{"formula": "α-Ta", "xc": "PBEsol", "N(E) within ~0.2 eV of E_F [states/eV per atom]": 1.309, "average Fermi velocity [10⁵ m/s]": 6.095}